PW6B95-D3(BJ)//ωB97X-D3(BJ) run on reaction MoOCl₄(g) + Si₂H₆(g) → MoO(SiH₃)Cl₃(g) + SiH₃Cl(g) (remark: not checked against measurements) finished: reaction enthalpy at 298 K = -61.5 kJ/mol
CCSD(T)//ωB97X-D3(BJ) run on homogeneous gas reaction in which SiCl(CH₃)₃ and Si₂H₆ swap ligands to yield SiH(CH₃)₃ and SiH₃SiH₂Cl (remark: not checked against measurements) finished: reaction enthalpy at 298 K = 29.1 kJ/mol
r2SCAN+rVV10//PBE0-D3(BJ) run on gas-phase reaction CH2CCCCH2 → CH2CCCCH + H finished: reaction enthalpy at 298 K = 331.8 kJ/mol
CCSD(T)//ωB97X-D3(BJ) run on reaction NbCl₅(g) + SiHCl₃(g) → Nb(SiCl₃)Cl₄(g) + HCl(g) (remark: not checked against measurements) finished: reaction enthalpy at 298 K = 95.3 kJ/mol
ωB97M-V//ωB97X-D3(BJ) run on the gas-phase reaction HF + SiH3OSiOSiH3 → SiHF(OSiH3)2, second reactant: a molecular model of a twofold Si, which is a silylene; surface modeled: silica (remark: not checked against measurements) finished: reaction enthalpy at 298 K = -292.1 kJ/mol, Gibbs energy of reaction at 100 °C and 1 bar = -239.1 kJ/mol, Gibbs energy of reaction at 200 °C and 1 bar = -224.2 kJ/mol, Gibbs energy of reaction at 300 °C and 1 bar = -209.1 kJ/mol, Gibbs energy of reaction at 400 °C and 1 bar = -193.9 kJ/mol
r2SCAN-D4//ωB97X-D3(BJ) run on homogeneous gas reaction in which AlCl₃ and AlH₃ swap ligands to yield AlHCl₂ and AlH₂Cl (remark: not checked against measurements) finished: reaction enthalpy at 298 K = -17.9 kJ/mol
PBE0-D3(BJ)//ωB97X-D3(BJ) run on the gas-phase protolysis ZrF4 + CH3OH → Zr(CH3O)F3 + HF (remark: the same calculation in ωB97M-V missed its lab check on transition metals' reaction enthalpies) finished: reaction enthalpy at 298 K = 27.2 kJ/mol
PBE0-D3(BJ) run on the gas-phase reaction Ga(OtBu) → Ga(OH) + Me2C=CH2 (remark: not checked against measurements) finished: reaction enthalpy at 298 K = 65.0 kJ/mol, reaction entropy at 298 K and 1 bar = 162 J/(mol K)
CCSD(T)//ωB97X-D3(BJ) run on gas-phase abstraction pathway from NbBr₅ + SiH₃ to NbBr₄ + SiH₃Br (remark: the same calculation in ωB97M-V missed its lab check on transition metals' reaction enthalpies) finished: reaction enthalpy at 298 K = -176.8 kJ/mol
PBE0-D3(BJ) run on gas-phase reaction CH3CH(CH3)CH3 → CH3C(CH2)CH3 + H2 (remark: not checked against measurements) finished: reaction enthalpy at 298 K = 131.0 kJ/mol, reaction entropy at 298 K and 1 bar = 127 J/(mol K)
ωB97M(2)//PBE0-D3(BJ) run on the gas-phase reaction Al(CH3)Br2 → AlBr2 + CH3 (remark: not checked against measurements) finished: reaction enthalpy at 298 K = 347.3 kJ/mol
r2SCAN-D4//PBE0-D3(BJ) run on gas-phase reaction WCl4 → WCl3 + Cl finished: reaction enthalpy at 298 K = 385.8 kJ/mol
PBE0-D3(BJ) run on gas-phase reaction Si(nPr)Cl3 → SiHCl3 + propene (remark: not checked against measurements) finished: reaction enthalpy at 298 K = 149.4 kJ/mol, reaction entropy at 298 K and 1 bar = 167 J/(mol K)
ωB97M-V//PBE0-D3(BJ) run on gas-phase reaction cyclo[C(C(CH2)(CH3))CHCHC(CH3)CHCH] → cyclo[C(C(CH2)2)CHCHC(CH3)CHCH] + H finished: reaction enthalpy at 298 K = 367.4 kJ/mol
PBE0-D3(BJ) run on gas-phase reaction TeH(NEt2) → TeH(NHEt) + C2H4 (remark: not checked against measurements) finished: reaction enthalpy at 298 K = 90.2 kJ/mol, reaction entropy at 298 K and 1 bar = 166 J/(mol K)
CCSD(T)//PBE0-D3(BJ) run on gas-phase reaction Si(NHEt)(OMe)3 → SiH(OMe)3 + HN=CHMe (remark: not checked against measurements) finished: reaction enthalpy at 298 K = 161.0 kJ/mol